Computed values

A Ga atom (bonded to 4 O; 3.88 Å from the defect) at an O vacancy holding one H (charge +1; as H on metal; the missing O was bonded to 2 In, 1 Ga and 1 Zn; nearest metals Ga at 1.8 Å, Zn at 2.0 Å, In at 2.5 Å, In at 3.1 Å and In at 3.7 Å) in amorphous InGaZnO4 of low density (5.24 g/cm³) was studied in r²SCAN (remark: not checked against measurements; a learned potential made the glass; without the cell's charged background, about 0.2 eV higher per unit of positive charge; with the core hole its sign may differ), where its initial-state Ga 1s binding-energy shift (relative to its element's mean in the defect-free film) equals -0.32 eV and its initial-state Ga 1s binding-energy shift (relative to the same atom without the defect) equals -0.53 eV.